## ScTiAl2O6 (space group #146)
optB86b-vdW results
remark: doubtful: it includes the strain energy of another functional's geometry
ΔH_mix relative to ScAlO3 (R3c) and TiAlO3 (R3c): 18.70 meV/atom